Simulation summary

[r2SCAN meta-GGA] CoAl3 (P63/mmc), (10-10) surface, no spin: γ_surf = 1.50 J/m^2
[Boltzmann equation in r²SCAN, with Pb's mass set to 137.3] PbPt₂S₃ (#92), temperature: 300, mass of: Pb, mass: 137.3: wave-like tunneling fraction of the lattice thermal conductivity at 300 K from the Boltzmann transport equation in r2SCAN with the mass of one element altered = 5.53 %, r2SCAN BTE 4ph share of heat-carrying phonon scattering at T = 300 K with mass substitution on one element = 9.8 %, κ-weighted median phonon MFP at 300 K with mass substitution on one element (Boltzmann transport, r2SCAN meta-GGA) = 17.5 nm, a-axis lattice thermal conductivity κ_lat at 300 K with mass substitution on one element (r2SCAN, phonon BTE) = 3.07 W/m·K, phonon thermal conductivity along the b axis at T = 300 K from r²SCAN Boltzmann transport calculations with the mass of one atomic species modified = 3.07 W/m·K, r²SCAN Boltzmann transport lattice thermal conductivity κ_lat along c at 300 K with an artificial mass for one element = 1.88 W/m·K
[the Boltzmann equation for a metal (r²SCAN, scaled by Ziman's formula, with PBEsol's spin-orbit correction)] Cu₂ZnBeTe₄ (#121), spin-orbit: if heavy: Ziman resistivity ρe-ph at T = 77 K (r²SCAN plus SOC correction, if any) = 6.37 uOhm cm
[r2SCAN meta-GGA] K2RuSnH6 (Fm-3m), (111) surface: γ_surf = 0.19 J/m^2
[r2SCAN meta-GGA] Pd₄Cu₂S (#123): shear modulus G = 43 GPa, elastic modulus = 119 GPa
[r2SCAN meta-GGA] Ru5Si3 (Pbam): ΔEf = -0.46 eV atom⁻¹
[Boltzmann equation in r²SCAN] LaFe₃IrSb₁₂ (#148), temperature: 300: Tr(κL)/3 (r2SCAN, T = 300 K) = 3.18 W/m·K, minimum over directions of the lattice thermal conductivity κl at 300 K from r2SCAN Boltzmann transport = 3.09 W/m·K, ratio of κL in the most conductive direction to that in the least conductive at 300 K (Boltzmann transport, r²SCAN) = 1.09, r2SCAN Boltzmann-equation mean phonon linewidth relative to frequency at 300 K = 0.87 %, r2SCAN BTE coherent share of κ_lat at 300 K = 5.20 %
[r2SCAN meta-GGA] Zr₂BeBN (#187): ΔEf = -0.96 eV atom⁻¹
[r2SCAN meta-GGA] CaGa2O4 (Pnma), (001) surface: γ_surf = 1.22 J/m^2
[r2SCAN meta-GGA] Mg₂Sn(CN₂)N₂ (#164): V/N = 10.9 Å³/atom
[r²SCAN with the gap of HSE06, with independent particles] ZnBeSi₂N₄ (#4): largest principal refractive index in the long-wavelength limit = 2.07, single-oscillator energy E0 = 10.7 eV
[DFT (PBEsol)] Hf₃RhO (#63): V/N = 15.9 Å³/atom
[HSE06 hybrid DFT] Ga₂Se₃ (#144): computed bandgap energy = 1.96 eV [experimental value: Ga2Se3 (phase not stated): band gap = 1.9 eV]
[r²SCANh] K₂AgAuS₂ (#12): computed bandgap energy = 3.06 eV
[r²SCAN, for the best-conducting or the mean polarisation] CaInO₂ (#166): ħω at interband Im ε = 1 (best-conducting or mean polarization) = 4.23 eV, ħω_p of the lowest plasmon (most conductive polarisation or polarisation average) = 1.48 eV
[r²SCAN+D4] Al₂C (#166): incompressibility = 132 GPa
[Boltzmann equation in PET-MAD, on a structure that the potential relaxed and DFT didn't] ordered K₀.₅Na₀.₅GaSb₄ (#31), temperature: 300: fractional contribution of the wave-like channel to κph at T = 300 K from the BTE using a machine-learning potential (MLP) = 14.51 %, four-phonon scattering rate normalized to the total rate for heat-carrying phonons at 300 K (BTE with MLP force constants) = 20.4 %, phonon mean free path at 50% cumulative lattice thermal conductivity at 300 K (BTE, machine-learning potential) = 8.9 nm, aa component of the lattice thermal conductivity tensor at 300 K (phonon Boltzmann equation, ML interatomic potential) = 1.36 W/m·K, MLIP-based phonon thermal conductivity in the b direction at 300 K from Boltzmann transport theory = 0.34 W/m·K, c-axis lattice thermal conductivity at 300 K from the Boltzmann transport equation with a machine-learned potential = 0.36 W/m·K
[r²SCAN+rVV10] ordered Hf₀.₅Zr₀.₅Cl₄ (#5): computed bandgap energy = 3.60 eV
[r2SCAN meta-GGA] Hf₃RuOs₂ (#65): minimum over directions of the r2SCAN phonon-limited resistivity ρ at 300 K = 4.59 uOhm cm
[HSE06 hybrid DFT] Sr2Al2TiGeO6(BO3)2 (P-3): computed bandgap energy = 4.37 eV
[Meep, on r²SCAN+rVV10] Ir₂Te₅ (#2), gap: HSE06, wavelength: 365, period: 100, width: 30, height: 150: wire-grid PER at 365 nm = 43.9 dB, wire-grid polarizer transmittance at 365 nm = 62 %
[r²SCAN with spin-orbit coupling] Fe₃Al₄Si (#123): signed inversion gap at the r2SCAN level (positive if normal, negative if inverted) = 0.11 eV
[Boltzmann equation in r²SCAN] K2Pd3Te4 (P6222): r2SCAN BTE coherent share of κ_lat at 300 K = 26.00 %, ratio of κL in the most conductive direction to that in the least conductive at 300 K (Boltzmann transport, r²SCAN) = 2.29, minimum over directions of the lattice thermal conductivity κl at 300 K from r2SCAN Boltzmann transport = 0.22 W/m·K, r2SCAN Boltzmann-equation mean phonon linewidth relative to frequency at 300 K = 5.90 %, Tr(κL)/3 (r2SCAN, T = 300 K) = 0.40 W/m·K
[r²SCAN with the gap of HSE06, with independent particles] Ba₄Pb₄Ti₃Nb₄O₂₄ (#8): maximum refractive index over all polarization directions at a wavelength of 450 nm = 2.46